Calculated properties

Q: What does DFT-PBE give for Zn₃CdS₄ (space group P-43m, no. 215)?
A: The excess enthalpy over a mechanical mixture of F-43m ZnS and F-43m CdS is 14.74 meV per atom.